Calculated properties

Q: What does HSE06 on r2SCAN geometries give for an O atom (bonded to 1 In, 1 Ga and 1 Zn; 3.36 Å from the defect) at an O vacancy holding one H (charge +1; as H on metal; the missing O was bonded to 3 Ga and 1 Zn; nearest metals Ga at 2.1 Å, Zn at 2.2 Å, Ga at 2.4 Å, Ga at 2.5 Å and Ga at 3.1 Å) in a-InGaZnO4 at a low density of 5.53 g/cm³ (remark: such values missed their lab check; a learned potential made the glass; the structure isn't a minimum in HSE06)?
A: The quadrupole coupling C_Q of ¹⁷O is 4.25 MHz.